Calculated properties

When substitutional tin on the silicon site (Sn(Si)) in Si2Tc2Th in I4/mmm (ε_biaxial = +1.6%, strain plane (001) in the ordered-cell basis, doping level 1/10) is calculated with MACE-MPA-0 (machine-learned potential), the ΔE_sub is 1.73 eV.

We ran PBE+D3(BJ) on substitutional tin on the indium site (Sn(In)) in ordered In0.25Ga0.75Te in P3m1 (substitution level 1/4) and found that its ΔE_sub is 0.70 eV.

When substitutional silicon on the arsenic site (Si(As)) in AsGa2InP2 in Imm2 (substitution level 1/5) is calculated with MACE-MPA-0 (machine-learned potential), the ΔE_sub is 1.02 eV.

When S substituting for N (site 2 of 2) in Ti8CN3 in Cmmm (1 in 6) is calculated with MACE-MPA-0 (machine-learned potential), the ΔE_sub is 1.88 eV.